Simulation summary

r²SCAN+rVV10 predicts that an unsupported (011) nanosheet comprising 10 cationic layers of orthorhombic Pca21-ZrO2 (without surface passivation, polar axis along [001]) (remark: not checked against measurements; includes the effect of the field from its faces' net charge; it may have no barrier to the lower form; only metastable) has a surface excess energy per unit area relative to the parent crystal, averaged over both sides of 2.106 J/m2, an excess energy over the monoclinic bulk crystal (space group P21/c) of 532.1 meV per cation and an E_rel with respect to the lowest minimum located for this film of 115 meV per cation.

r²SCAN on r²SCAN+rVV10 geometries predicts that a surface O atom (bonded to 2 Al, and to W of the adsorbate; accepting an H bond from O; level with the adsorbate-free surface's top heavy atom) beside the adsorbed product of the step O-H* + W(NtBu)2(NMe2)2 → O-W(NtBu)2(NMe2)* + HNMe2 on hydroxylated α-Al2O3(0001), with 15.3 bridging OH per nm² (coverage 0.73 per nm²) (remark: the product may have lower forms) has a net Bader charge of the oxygen atom in the ground state of -1.46 e and a q_Bader(O) with the core hole (hole charge included) of -0.87 e.

HSE06 on r²SCAN+rVV10 geometries gives ZrO2 (polar orthorhombic Pca2₁) doped with In on 6.25% of the cation sublattice and charge-balanced by vacancies on 1.56% of O sites ((001)-oriented film at 0% epitaxial strain, biaxial, one Zr30In2O63 special quasirandom structure, uniform switching in which polar layers become spacers and vice versa) a theoretical band-gap energy (at the transition state) of 5.1 eV.

transition-state theory with Eckart tunneling on ωB97M-V//ωB97X-D3(BJ) gives the protolytic ligand substitution of Ti(CH3)Cl3(g) with (CH3)3CNH2(g) that produces Ti((CH3)3CNH)Cl3(g) and releases CH4(g) (remark: this method missed its lab check on rates) a log10 k at 100 °C (high-pressure limit, k in cm³ molecule⁻¹ s⁻¹) of -25.2, a log10 k at 200 °C (high-pressure limit, k in cm³ molecule⁻¹ s⁻¹) of -23.4, a log10 k at 300 °C (high-pressure limit, k in cm³ molecule⁻¹ s⁻¹) of -22.1 and a log10 k at 400 °C (high-pressure limit, k in cm³ molecule⁻¹ s⁻¹) of -21.2.

r²SCAN predicts that interstitial B at the coincidence interface of Si-terminated CoSi2(111) with N-terminated wurtzite AlN(000-1) (one solute atom per 1.10 nm², matched at 9:13 surface cells, rotated by 13.9°, AlN strained by 0.7% and 0.7%) (remark: not checked against measurements; an idealized interface, with no sites tried inside the AlN; it's nearly two separate defects in one place; may depend strongly on the coverage; on the faces it's nearly two separate defects; the conductor would break within itself first; includes a transfer of charge that parted faces wouldn't have) has a free-surface segregation energy from its most stable form, which pushes one Co off its site into an interstice, in bulk CoSi2 (negative if bound) (solute on the AlN fracture surface) of -4.75 eV.

RPBE on r²SCAN geometries gives substitutional Zr (Zr_Hf) in hexagonal hafnium [P6_3/mmc] (remark: not checked against measurements) an E_sol(Zr) vs. bulk Zr of 0.00 eV.

HSE gives an interfacial As dangling bond backed by two Ga and one Al, with Cl added, in Al2O3 on As-terminated GaAs(001) (in the GaAs layer, 1.0 Å from its lower arsenic-terminated (001) boundary with Al2O3 (interface 2)) (remark: one site in one model; the passivant also bonds to other atoms) a spin-only total magnetic moment of the supercell, charge state 0 of 0.00 μB, a shortest bond length of the Cl atom, to As, charge state 0 of 2.270 Å and an IAO-based partial atomic charge on Cl at total charge 0 of -0.11 e.

ωB97X-D3(BJ) predicts that the product complex of the gas-phase silylation RhCl3 + SiHCl3 → Rh(SiCl3)Cl2 + HCl (singlet) has a Rh-Cl bond length (bond that breaks during the reaction) of 2.44 Å, a Mayer bond order of the Rh–Cl bond broken in the reaction of 0.50, a H-Si bond length (bond that breaks during the reaction) of 3.65 Å, a Mayer bond order of the H–Si bond broken in the reaction of 0.00, a distance between the Rh and Si atoms that become bonded in the reaction of 2.21 Å and a rhodium-silicon bond order from Mayer analysis for the bond that the reaction forms of 1.07.

HSE gives interstitial P in ScAl7N8 [Cm] (an ordered alloy) (remark: a lower state may be missing; the guest may have taken a host atom's site; a charge may not be stable; this method missed its lab check) a minimum stable charge state of -3 e.

r²SCAN+rVV10 predicts that polar orthorhombic (Pca21) HfO2 with In on 6.25% of the cation sites and compensating vacancies on 1.56% of the O sites ((001) film at +2% biaxial strain, one quasi-random Hf30In2O63 cell, uniform polarization reversal with oxygen crossing the cation planes, through Pbcm) has a mean anion displacement relative to the cations of 0.730 Å and an effective charge per anion over the polarisation reversal path of -2.09 e.

RPBE on PBEsol geometries predicts that Ni on Al's site at the 1/2⟨110⟩ 60° dislocation in Al [Fm-3m] (Burgers vector 1/2⟨110⟩, line along ⟨110⟩, glide plane (111), one defect per 8.5 Å of line) (remark: the same calculation in r2SCAN missed its lab check) has a segregation energy to the dislocation, sign chosen so that positive means attraction of 0.30 eV.

DLPNO-CCSD(T)/CBS//B3LYP-D4 plus ωB97M-V/SMD solvation predicts that water-induced In–P bond scission in aqueous In(OH)2(H2O)-PH2 (a molecular model of InP) (hydrolyzed in pure water, 3 more waters included explicitly) (remark: this method missed its lab check; no saddle was found, so a constrained structure stands in for it; includes the metal's uptake of water; the metal may hold too few waters) has a ΔG_TS2 relative to the free reactants (In-P breaking, T = 25 °C) of 37.4 kJ/mol.

rev-vdW-DF2 on r²SCAN+rVV10 geometries gives the reaction Si-H + H2 → Si-H + H2 of one molecule with one Si-H bond in hydrogenated amorphous silicon carbonitride (a-SiCN:H, 21 at.% H, Si46N32C26H28 cell) (at a single Si–H bond (length 1.46 Å) picked for a low-lying product, the Si attacked having 1 H, 2 N and 1 C bonded and the H leaving having 1 Si) (remark: the same calculation in r2SCAN+rVV10 missed its lab check on reaction energies; the glass is a bond-switching model; this glass's gap and easiest reactions may be those of defects; an exchange, so it measures only a rearrangement of the glass) a reaction energy (relative to the gas-phase molecule and pristine glass, by-product in the gas phase, negative if exothermic) of 0.00 eV.

r²SCAN-D4/SMD//B3LYP-D4 gives Si–Si scission by aqueous HF/H3O⁺ in SiH(OH)2-SiH3 (Si cluster model) (associative mechanism, not the lowest pathway located, 3 additional explicit waters, preformed etchant complex at 1 mol/L) (remark: this method missed its lab check) an activation free energy at 25 °C (largest rise from the reactants or any earlier minimum) of 101.4 kJ/mol.

harmonic transition-state theory on rev-vdW-DF2 gives the reaction Ir(acac)(CO)2* + O* → Ir(CO)2* + CH3C(O)2CHC(CH3)O* on Ir(111) precovered with 5.0 O per nm² (1.61 nm² cell, acac: acetylacetonate) (remark: this method missed its lab check on clean surfaces' barriers; the barrier may be too high, as the path starts above the reactants' lowest state; only an estimate, as no saddle converged; may be too fast, as any rise to the separated fragments isn't counted) a base-10 logarithm of the per-site forward rate constant in s⁻¹ at 200 °C and unit coverages of -6.5, a base-10 logarithm of the per-site forward rate constant in s⁻¹ at 300 °C and unit coverages of -3.0 and a base-10 logarithm of the per-site forward rate constant in s⁻¹ at 400 °C and unit coverages of -0.5.

HSE06 on r²SCAN geometries predicts that an O atom (bonded to 1 In, 2 Ga and 1 Zn at 1.90 to 2.24 Å) in amorphous In-Ga-Zn oxide (In:Ga:Zn = 1:3:6) (defect-free, quenched sample 5) (remark: such values missed their lab check; a learned potential made the glass) has a ¹⁷O C_Q of 2.08 MHz.

harmonic transition-state theory on r²SCAN+rVV10//rev-vdW-DF2 predicts that the reaction NiCp(NO)* → Ni(cyclo[CCHCHCHCH])(NO)* + H* on Ni-terminated δ-Ni2Si(100) (axes b < a < c) precovered with 15.3 Si per nm² (1.05 nm² surface supercell) (remark: the same calculation in rev-vdW-DF2 missed its lab check on clean surfaces' barriers; the surface itself rearranges; an adsorbed state may be short-lived; a lower path, on which other bonds change too, may exist) has a common logarithm of the rate constant of the back reaction in s⁻¹ per site, at 300 °C and unit coverages of -8.6.

LAK ΔSCF on r²SCAN geometries predicts that a Ga atom (neighbours O at 1.81, 1.82 and 1.84 Å; H at 1.59 Å; nearest metal Ga at 3.04 Å; 1.59 Å from the defect) at an O vacancy holding two H (charge 0; as two H on metals; the missing O was bonded to 3 Ga; nearest metals Ga at 1.7 Å, Ga at 1.9 Å, Ga at 2.0 Å, Ga at 3.2 Å and Zn at 3.2 Å) in amorphous gallium-zinc oxide (5:1 Ga:Zn) (remark: not checked against measurements; a learned potential made the glass; includes a lasting rearrangement of the glass) has a Ga 2p XPS binding energy shift vs. the mean over Ga atoms in the defect-free film of 0.14 eV.

HSE06 on r²SCAN geometries predicts that an In atom (bonded to 7 O at 2.14 to 2.43 Å) in amorphous indium-gallium oxide (1:2 In:Ga) (undefected host, quenched structure no. 3) (remark: such values missed their lab check, which had only other elements; a learned potential made the glass; the sign means little, as η is near 1) has a ¹¹⁵In NQCC (C_Q) of 113 MHz.

harmonic transition-state theory on r²SCAN+rVV10//rev-vdW-DF2 gives the decomposition of chemisorbed or physisorbed COOH to surface-bound CO2 and H on Hf/N-terminated HfN(100) (remark: the same calculation in rev-vdW-DF2 missed its lab check on barriers) a decadic logarithm of the forward rate coefficient in s⁻¹ at 200 °C of 3.8, a decadic logarithm of the forward rate coefficient in s⁻¹ at 300 °C of 5.4, a decadic logarithm of the forward rate coefficient in s⁻¹ at 400 °C of 6.5 and a common logarithm of the rate constant of the back reaction in s⁻¹ per site, at 300 °C and unit coverages of -3.7.

DD-r²SCAN gives a Hf atom occupying an Y lattice site (Hf_Y) in cubic yttria (6-coordinate Y site, mean Y–O bond length 2.28 Å, spin-only moments 0 μB (charge +1) and 1 μB (charge 0), charge +1 in a higher-lying local minimum) (remark: such values missed their lab check) an E_rel (q = +1, from the q = 0 geometry) of 1.40 eV, a S (q = +1, from the q = 0 geometry) of 36, an effective phonon energy ħΩ in charge state +1, along the +1/0 configuration coordinate of 34 meV and an effective phonon energy ħΩ in charge state 0, along the +1/0 configuration coordinate of 34 meV.

harmonic transition-state theory on r²SCAN+rVV10//rev-vdW-DF2 predicts that SiCl4(ads) → SiCl3(ads) + Cl(ads) on Si-terminated CoSi2(111), CH2CHCH2-precovered at 6.3 nm⁻² (1.12 nm² surface supercell) (remark: the same calculation in rev-vdW-DF2 missed its lab check on clean surfaces' barriers; the surface itself rearranges; the barrier may be too high, as the path starts above the reactants' lowest state; the layer rearranges into a higher form than its reference, and a lower one may exist; the search may have missed a lower arrangement of the layer; the barrier may be too low, as DFT didn't follow the whole path; may be too fast, as any rise to the separated fragments isn't counted) has a decadic logarithm of the forward rate coefficient in s⁻¹ at 200 °C of -14.9, a decadic logarithm of the forward rate coefficient in s⁻¹ at 300 °C of -10.0 and a decadic logarithm of the forward rate coefficient in s⁻¹ at 400 °C of -6.6.

LDA on r²SCAN+rVV10 geometries gives an isolated TiO2(101) slab of 6 cation layers cleaved from bulk anatase (I41/amd) (bare 2×1 supercell of 39 Å² with 1 Ge substituting for Ti, dopants in cation layer 2 from the surface) (remark: the same calculation in r2SCAN+rVV10 missed its lab check) a segregation energy per Ge atom from the film center, negative if favored of -0.029 eV per Ge.

harmonic transition-state theory on r²SCAN+rVV10//rev-vdW-DF2 gives the surface step Rh(CH3C(O)CHC(CH2)O)(C2H4)2* → Rh(C2H4)2* + CH3C(O)CHC(CH2)O* on the Rh(100) surface (remark: the same calculation in rev-vdW-DF2 missed its lab check on barriers; the barrier may be too low, as DFT didn't follow the whole path; the saddle is mainly another motion than the bond's breaking) a decadic logarithm of the forward rate coefficient in s⁻¹ at 200 °C of 7.0, a decadic logarithm of the forward rate coefficient in s⁻¹ at 300 °C of 7.9, a decadic logarithm of the forward rate coefficient in s⁻¹ at 400 °C of 8.6 and a common logarithm of the rate constant of the back reaction in s⁻¹ per site, at 300 °C and unit coverages of 2.1.